Simulation summary

With r2SCAN+SOC, we obtain for Ti4WIn3 intermetallic [P4/mmm, No. 123] a mean density of states in a window of roughly ±0.4 eV centred on EF of 0.706 states/eV per atom.
With LAK, we obtain for CdYCu [P-62m] (remark: doubtful: it includes the strain energy of another functional's geometry) an E_f of -0.25 eV/atom.
Calculations on the point defect Ga_Mo in γ-molybdenum monocarbide (1/18 substitution) with SOGGA yield an energy of substitution of 4.24 eV.
With PET-MAD-S 1.6 (machine-learned potential), we obtain for Ba2Ag4Sn3Ge (barium silver tin germanide) [Amm2, No. 38] a polycrystalline transverse sound velocity of 1.800 km/s and a θD^el of 201.9 K.
Calculations on La substituting for Ba in Ba2BiTaO6 [R-3] (1 in 8) with DFT (LDA) yield a M_tot per cell of 0.997 Bohr magnetons and a highest spin magnetic moment among all atomic sites of 0.270 Bohr magnetons.
With r2SCAN+SOC, we obtain for the point defect Ti_Zr in ZrPd2Cu intermetallic [Pmmn, No. 59] (1/8 substitution) (remark: doubtful: it includes the strain energy of another functional's geometry) an energy of substitution of 0.50 eV.
With DFT (PBEsol), we obtain for Ga4AlP4As [I-4m2, No. 119] a bulk elastic modulus of 82 GPa.
Calculations on TiVWFeCo8 [Cm, No. 8] with DFT (r2SCAN) (remark: doubtful: it includes the strain energy of another functional's geometry) yield a TiVWCo9–TiVWFe9 mixing energy (R3m endmembers as reference) of 20.47 meV per atom.
Calculations on the neutral point defect V_Cl in LuH2O2Cl [P21/m, No. 11] (24-atom supercell, referenced to the pure elements) with WC (remark: doubtful: it includes the strain energy of another functional's geometry) yield an E_form of 4.90 eV.
Calculations on Sc3BiS6 (scandium bismuth sulfide) [P21/m, No. 11] with hybrid DFT (HSE06) yield a calculated minimum direct band gap of 2.433 eV.
Calculations on Pb3Sn2S3Se2 [I4mm, No. 107] with hybrid DFT (HSE06) yield a calculated minimum direct band gap of 0.455 eV.
Calculations on Ga2AlAsSb2 [P1, No. 1] with HSE12 yield a lowest photon energy hν with α ≥ 10 μm⁻¹ of 2.284 eV, an optical reflectivity at a wavelength of 589 nm of 34.89 %, an index of refraction at 589 nm of 3.862, a k (589 nm) of 0.295, an index of refraction at 193 nm of 1.221 and a k (193 nm) of 2.839.
Calculations on the (001) surface of SrIrIn2 [Cmcm] (4.0 Å film) with DFT (LDA) yield a mean density of states in a window of roughly ±0.2 eV centred on EF of 0.768 states/eV per atom.
Calculations on the neutral point defect Co_Ti in TiCoAl2 intermetallic [P4/mmm, No. 123] (32-atom simulation cell) with hybrid DFT (HSE06) yield a mean density of states in a window of roughly ±0.4 eV centred on EF of 0.291 states/eV per atom, a spin polarisation in the vicinity of the Fermi level of 2.26 %, a M_tot per cell of 7.229 Bohr magnetons and a highest spin magnetic moment among all atomic sites of 1.900 Bohr magnetons.
With DFT (PBEsol), we obtain for In2AlN3 (indium aluminum nitride) [P-3m1, No. 164] a calculated minimum direct band gap of 1.180 eV.
Calculations on the point defect Ag_Zn (12-fold site) in BaZn6Si2 (barium zinc silicide) [P4/mmm, No. 123] (1/24 substitution) with DFT (r2SCAN) yield an energy of substitution of -0.41 eV.
Calculations on the (110) surface of Mn3IrSi [P213] (8.8 Å film) with DFT (PBEsol) (remark: doubtful) yield a magnetic moment of 1.04 μB per atom.
With r2SCAN+rVV10, we obtain for the point defect Mn_Ni in PtNiCu2 intermetallic [I4/mmm, No. 139] (1/8 substitution) (remark: doubtful) a mean density of states in a window of roughly ±0.4 eV centred on EF of 0.937 states/eV per atom, a spin polarisation in the vicinity of the Fermi level of -16.66 %, a M_tot per cell of 5.836 Bohr magnetons and a highest spin magnetic moment among all atomic sites of 4.020 Bohr magnetons.
Calculations on the point defect Pd_Mn in Heusler Co2MnGa [Fm-3m, No. 225] (1/8 substitution) with DFT (r2SCAN) yield a mean density of states in a window of roughly ±0.4 eV centred on EF of 0.823 states/eV per atom, a spin polarisation in the vicinity of the Fermi level of -10.29 % and a highest spin magnetic moment among all atomic sites of 3.056 Bohr magnetons.
With hybrid DFT (HSE06), we obtain for the neutral point defect V_Se (site 1 of 3) in CaSn4Se5 (calcium tin selenide) [Immm, No. 71] (30-atom supercell, referenced to the pure elements) (remark: doubtful: it includes the strain energy of another functional's geometry) an E_form of 2.98 eV.
Calculations on Zr4AsSe5 [C2/m, No. 12] with SevenNet-0 (machine-learned potential) yield a volume of 24.3 Å³ per atom.
With HISS, we obtain for Ti2AlN MAX phase a mean density of states in a window of roughly ±0.4 eV centred on EF of 0.325 states/eV per atom.
Calculations on the (100) surface plane of Bi2Se2Te [Immm, No. 71] (12.7 Å thick film) with HSE12s yield an electron affinity of 4.22 eV.
With DFT (LDA), we obtain for Co2AgCu intermetallic [I4/mmm, No. 139] (remark: doubtful: it includes the strain energy of another functional's geometry) an E_f of 0.41 eV/atom.